First-principles data

Crystal & Space group & Case & Method & Result \\
\hline
MnNi5Al2 & I4/mmm & - & r²SCAN & D(E) averaged from about 0.4 eV below to about 0.4 eV above EF 0.661 states/eV per atom; spin polarization near EF -23.66 %; maximum spin magnetic moment on a single atom 3.713 μB \\
Al₈CoHf₂ & #65 & In at the Al position (site 1 of 3), 1 out of 24 & PBEsol & D(E) averaged from about 0.4 eV below to about 0.4 eV above EF 0.376 states/eV per atom \\